Simulation summary

Calculations on the potassium aluminum tin phosphide KAl3SnP4 (R3m) with r2SCAN+rVV10 yield an atomic volume of 23.0 Å³/atom.
Calculations on Li4ZnP2 (Cc) with r2SCAN+rVV10 yield a formation energy from the elements of -0.72 eV per atom.